Calculated properties

[r²SCAN] As on Ga's site with added H near the interface of Al2O3 on cation-terminated In0.5Ga0.5As(001), 9.3 Å into the In0.5Ga0.5As from interface 2, the lower cation-terminated (001) face of In0.5Ga0.5As against Al2O3 (remark: one site in one model; one charge is only metastable; the same calculation in HSE06 missed its lab check): transition level above valence band of In0.5Ga0.5As (0/-1) = 0.43 eV
[rev-vdW-DF2//r²SCAN+rVV10] NH2 adsorbed on GaAs(100)-(2×2), ending in As dimers with one H each, coverage 0.78 per nm², intact (remark: not checked against measurements; a self-trapped state could be lower; the gap nearly closes, so it's sensitive to the cell and method; at best metastable, as a reacted form is lower in r2SCAN+rVV10): adsorption energy (negative if bound) = -1.45 eV
[RPBE on rescaled r²SCAN geometries] TaAs (I41md), free-standing 2.34 nm thick (001) film, 16 atomic layers, unlike faces with the top one Ta-terminated, 300 K, current along the more conductive in-plane <100> axis (remark: not checked against measurements; a lower magnetic state may have been missed; the relaxation wasn't fully converged): ballistic conductance per width (Fermi level shifted by -0.2 eV) = 10.2 G₀/nm, ballistic conductance per width (Fermi level shifted by -0.1 eV) = 9.24 G₀/nm, ballistic conductance per width (Fermi level shifted by +0.1 eV) = 5.58 G₀/nm, ballistic conductance per width (Fermi level shifted by +0.2 eV) = 5.20 G₀/nm
[BEEF-vdW on rescaled rev-vdW-DF2 geometries] substitutional H at a site 2.2 Å below the Nb(110) surface, H sits at the side of the vacancy, whose formation is included (remark: the same calculation in rev-vdW-DF2 missed its lab check on pure metals; metastable, as a structure with a displaced host atom lies over 1 eV lower): substitution energy (H taken from gaseous ½ H2, Nb returned to solid Nb) = 2.40 eV, segregation energy (from the like site 4.6 Å deep, negative if this site is favored) = 0.16 eV
[LAK on r²SCAN geometries] GaN (P63mc) with Zr on 1.39% of the Ga sites (6.1×10²⁰ cm⁻³), periodic array of neutral dopants, at the undoped r2SCAN lattice, no spin-orbit coupling (remark: the same calculation in HSE06 missed its lab check): calculated change in the band gap on doping (between the host-like band edges) = 0.039 eV
[HSE06] zircon (ZrSiO4), nitrogen–lanthanum defect pair (NO–LaZr), charge +1, spin 1/2, about C1 symmetry, nucleus: O with 1 Si at 1.60 Å and 2 Zr at 2.12 to 2.50 Å, 2.28 Å from the atom with the most spin (remark: a lower, rearranged state exists): principal ¹⁷O hyperfine value (smallest in size) = -7.82 MHz, principal ¹⁷O hyperfine value (middle in size) = -8.33 MHz, principal ¹⁷O hyperfine value (largest in size) = -66.5 MHz, core-polarization part of the isotropic ¹⁷O hyperfine coupling = 16.0 MHz
[PBEsol] perovskite-phase BaTiO3 with Nd occupying 1 of the Ba sites and Al occupying 1 of the Ti sites in 8 formula units, one quasi-random cell, stress-free, space group R3m, pseudocubic axes a ≤ b ≤ c, single domain at 0 K and fixed strain (remark: the same calculation in r2SCAN+rVV10 missed its lab check; the cell is polar, so this may be a frozen ferroelectric's response): lowest principal static permittivity = 55.1, middle principal static permittivity = 124, highest principal static permittivity = 124
[PBEsol on rescaled r²SCAN geometries] Ru (#194), pair of substitutional molybdenum (replacing ruthenium) and interstitial carbon atoms, 96-site supercell (remark: not checked against measurements): binding energy (of the most stable configuration found, positive if they attract) = 0.203 eV
[optB88-vdW//rev-vdW-DF2] cyclo[C(CH2CH3)(SiI3)CHCHCHCH](ads) → cyclo[C(CH2CH3)(SiI2)CHCHCHCH](ads) + I(ads) on Ni/Si-terminated NiSi(010), axes ordered b < a < c (remark: not checked against measurements): reaction energy (each species adsorbed separately) = -1.82 eV
[DD-PBE0 on HSE06 geometries] α-Al2O3 (R-3c), C on Al's site next to Y on Al's site, charge 0, spin 1/2, about C1 symmetry, nucleus: Y with 7 O at 1.98 to 2.98 Å, part of the defect, 3.19 Å from the atom with the most spin: net spin on the atom (in its Voronoi cell) = 0.006 electrons
[rev-vdW-DF2] clean Al(111), band of the antisymmetric Mo-Cl stretch of Cl bonded to Al and Mo (mixed with the antisymmetric Al-Mo stretch of Mo bonded to four Al and four Cl; Al-Cl stretch of Cl bonded to Al and Mo; one mode per cell) at the reacting site after the step MoCl5 → MoCl4* + Cl*, 1.1 nm² cell (remark: not checked against measurements; the product may have lower forms): infrared intensity (per cell, field normal to the surface) = 5.9 km/mol
[PBEsol + Landauer transport] Mg solute at the bcc Mo Σ3 (110) twist boundary, substituting for Mo, 1.19 solute atoms per nm² (remark: the same calculation in r2SCAN missed its lab check on pure metals' clean boundaries; the solute hardly binds there; the solute's site lies off the boundary plane; may not be converged): specific resistance added to the clean boundary's = 0.11 fΩ m², specific resistance = 0.851 fΩ m², mean electron reflection probability = 50.5 %, Landauer conductance per area = 0.5930 ×10¹⁵ S/m²
[r²SCAN+rVV10] Wulff-shaped particle of α-PbO2-type (Pbcn) TiO2, with water at a chemical potential of -1.5 eV from a free molecule's energy at 0 K, from bulk and surface energies alone (remark: this method missed its lab check; probably wrong, as the bulk phases come out in the wrong order): equivalent sphere diameter above which it is more stable than the rutile (P42/mnm) phase (at that phase's density) = 20 nm
[r²SCAN] 3C-SiC, boron–boron defect pair (BSi–BC), 3C polytype, charge +1, C3v symmetry, atom: the defect's B nearest to Si, with 3 Si as neighbours (remark: a nearby empty level may soften the modes too much; may depend on the cell's size and k-points): single-atom (Einstein) wavenumber (stiffest axis, with all other atoms held) = 777 cm-1, single-atom (Einstein) wavenumber (middle axis, with all other atoms held) = 670 cm-1, single-atom (Einstein) wavenumber (softest axis, with all other atoms held) = 348 cm-1
[r²SCAN] OsAl (#221), vacancy-mediated palladium diffusion, on Os's site, paired with a vacancy of Os, rich limits set by the pure elements or spontaneous vacancies, ignoring other compounds (remark: this method missed its lab check; an upper bound; diffusion in real samples may be far faster): activation energy of diffusion with equilibrium vacancies (Os-rich) = 4.30 eV, activation energy of diffusion with equilibrium vacancies (Al-rich) = 3.42 eV
[LAK on r²SCAN geometries] amorphous indium gallium zinc oxide with an atomic ratio of In:Ga:Zn = 5:1:3, O atom (bonded to 3 In and 1 Zn at 2.07 to 2.26 Å), defect-free, quenched sample 6 (remark: such values missed their lab check; a learned potential made the glass): quadrupole coupling C_Q of ¹⁷O = 2.10 MHz
[PBEsol on rescaled r²SCAN geometries] Ti2AlN (#194), carbon at an interstitial site (C_i), most stable site, C takes a site of N and pushes that atom out, C next to 6 Ti, host N displaced off the lattice sites, C taken from diamond (remark: not checked against measurements; the lowest interstitial has a host atom off its site, which may take a high barrier to reach; in the undisturbed crystal it would dissolve less, bind to vacancies more strongly and perhaps move faster): solution energy (without zero-point energy) = 0.64 eV
[PBE0-D3(BJ)/SMD//B3LYP-D4] aqueous acid attack by H3O⁺ on cluster-modeled SnO (Sn(OH)-OSnOH) with hydrolytic Sn-O bond rupture, 3 further explicit waters, etchant at 1 mol/L, hydrolysis (remark: this method missed its lab check; the change with temperature is unreliable; rough, as its top isn't a saddle; the metal has fewer neighbors than in many solids, so may react far more easily than its film; the metal may hold too few waters; ωB97M-V's barriers on metals are below measured ones; forms with a further bridge, which can be much lower, were left out): log10 of the Eyring rate per bond in s⁻¹ (80 °C, 1 mol/L of etchant) = 7.1, log10 of the Eyring rate per bond in s⁻¹ (160 °C, 1 mol/L of etchant) = 8.2
[r²SCAN with half a core hole] amorphous In2O3, O atom (neighbours In at 2.03 Å (which has 5 O), In at 2.07 Å (6 O), In at 2.17 Å (6 O)), defect-free, quenched sample 7, 1 eV broadening, energy scale calibrated to ZnO's measured peak (remark: such values missed their lab check; a learned potential made the glass): onset of the O K-edge absorption (where the cross-section reaches 0.25 Mb) = 531.08 eV, centroid of the O K-edge absorption (over 528 to 548 eV) = 538.41 eV, peak energy of the O K-edge absorption (1st of 3 peaks) = 533.5 eV, peak energy of the O K-edge absorption (2nd of 3 peaks) = 538.4 eV, peak energy of the O K-edge absorption (3rd of 3 peaks) = 540.8 eV
[ωB97M-V//r²SCAN+rVV10] HBr on the (101) surface of α-cristobalite SiO2 carrying 4.9 NH2 groups per nm², coverage 0.61 per nm², reacted: split into Br (unbound) and H (on N), 1 Br-H bond opened (remark: not checked against measurements; the surface is metastable, as it has a lower form; other products may be lower): reactive adsorption energy from the gas (negative if exothermic) = -0.83 eV
[HSE06 on r²SCAN geometries] In-Zn-O in the amorphous phase (In:Zn at. ratio 1:1), In atom (with a share of the trapped electrons; neighbours O at 2.19, 2.23, 2.25, 2.36 and 2.62 Å; nearest metal Zn at 2.95 Å; 1.92 Å from the defect) at an O vacancy (charge 0; the missing O was bonded to 1 In and 3 Zn; nearest metals In at 1.9 Å, Zn at 2.0 Å, Zn at 2.3 Å, Zn at 2.4 Å and In at 2.9 Å) (remark: such values missed their lab check, which had only other elements; a learned potential made the glass; it may ionize in a larger cell): quadrupole coupling C_Q of ¹¹⁵In = -120 MHz, field-gradient asymmetry η = 0.68
[PBEsol ΔSCF on r²SCAN+rVV10 geometries] HfO2(001) (monoclinic, hydroxylated, bridging OH at 7.6 nm⁻²), surface O atom (bonded to H and 2 Hf, and to Zn of the adsorbate; 0.2 Å above the adsorbate-free surface's top heavy atom) beside the adsorbed product of the step O-H* + ZnEt2 → O-ZnEt* + C2H6, coverage 0.95 per nm² (remark: its lab check passed, but had no case like this; the product may have lower forms): core-level O 1s binding energy (from the vacuum level of the adsorbate-free surface, calibrated to one measured line) = 536.97 eV, core-level O 1s binding-energy shift (relative to the substrate's own line) = 1.56 eV
[HSE06+D3(BJ)] interstitial hydrogen near the interface between amorphous HfO2 and monolayer MoS2, 0.5 Å into the amorphous HfO2 from interface 2, bonded to 1 O at charge +1, bonded to 1 Hf at charge -1 (remark: one site in one model): net spin moment (charge state +1) = 0.00 μB, length of the H atom's shortest bond, to O (charge state +1) = 0.961 Å, intrinsic atomic orbital (IAO) charge of the H atom (charge state +1) = 0.36 e
[optB88-vdW//rev-vdW-DF2] HCl on the Si-terminated (111) surface of NiSi2 precovered with 5.2 Cl/nm², 1.15 nm² cell (remark: the same calculation in rev-vdW-DF2 missed its lab check on clean surfaces): adsorption energy (negative if bound) = -0.38 eV, change in adsorption energy from the clean surface (positive if weaker) = -0.16 eV